DFT results

Q: What does LDA give for ScSnTe in P4/nmm, No. 129 (ε_biax = +1% in the (001) plane) (remark: without LO-TO splitting)?
A: The highest-frequency Γ mode without LO–TO splitting is 201 cm-1.

Q: What does r2SCAN give for SnC (tin carbide) in P42/mnm, No. 136 (+1% [001] uniaxial strain, lateral dimensions fixed) (remark: without LO-TO splitting)?
A: The highest-frequency Γ mode without LO–TO splitting is 684 cm-1.

Task: estimate the r2SCAN result for ordered Ba0.8Ca0.2Se in I4/mmm, No. 139 (remark: without LO-TO splitting).
Answer: highest-frequency Γ mode without LO–TO splitting 200 cm-1

Q: What does PBEsol give for cubic Na3Sb in Fm-3m (-1% uniaxial strain along [001]) (remark: without LO-TO splitting)?
A: The highest-frequency Γ mode without LO–TO splitting is 171 cm-1.

Task: estimate the r2SCAN result for Br6CaCdInNa in R3, No. 146 (remark: without LO-TO splitting).
Answer: highest-frequency Γ mode without LO–TO splitting 191 cm-1

Task: estimate the SevenNet-l3i5 (machine-learned potential) result for ordered Mg0.5Cd0.25Zn0.25S in R3m, No. 160 (remark: without LO-TO splitting).
Answer: highest-frequency Γ mode without LO–TO splitting 380 cm-1

Task: estimate the HSE03 result for ordered Mg0.25Cd0.5Zn0.25Te in R3m, No. 160 (remark: without LO-TO splitting).
Answer: highest-frequency Γ mode without LO–TO splitting 266 cm-1

Task: estimate the HSE06 result for Si2Ge3C in Imm2 (-0.5% biaxial strain in the (001) plane) (remark: without LO-TO splitting).
Answer: highest-frequency Γ mode without LO–TO splitting 674 cm-1

Q: What does r2SCAN give for Au4AgIn in C2/m (+1.6% uniaxial strain along [001]) (remark: without LO-TO splitting)?
A: The highest-frequency Γ mode without LO–TO splitting is 145 cm-1.

Task: estimate the r2SCAN result for TaCrC in P3m1 (remark: doubtful: the cells may be in different spin or electronic states, so their differences needn't come from the stated change; without LO-TO splitting).
Answer: highest-frequency Γ mode without LO–TO splitting 658 cm-1

Task: estimate the r2SCAN result for AgBiSr in P-6m2, No. 187 (remark: without LO-TO splitting).
Answer: highest-frequency Γ mode without LO–TO splitting 141 cm-1

Q: What does PBEsol give for ordered Hf1.5Zr0.5Pd in P4mm, No. 99 (remark: without LO-TO splitting)?
A: The highest-frequency Γ mode without LO–TO splitting is 202 cm-1.

Task: estimate the PET-OMAD-S (machine-learned potential) result for CdWN2 in P63/mmc (remark: without LO-TO splitting).
Answer: highest-frequency Γ mode without LO–TO splitting 686 cm-1

Q: What does PET-OMat-S (machine-learned potential) give for BiLiSr in P4/nmm, No. 129 (remark: without LO-TO splitting)?
A: The highest-frequency Γ mode without LO–TO splitting is 329 cm-1.

Task: estimate the r2SCAN result for CrPtS2 in R-3m, No. 166 (remark: doubtful: it relaxed to a cell whose proportions differ from the given one's by over 8%; without LO-TO splitting).
Answer: highest-frequency Γ mode without LO–TO splitting 452 cm-1

Task: estimate the PBEsol result for hexagonal close-packed iridium (remark: without LO-TO splitting).
Answer: highest-frequency Γ mode without LO–TO splitting 206 cm-1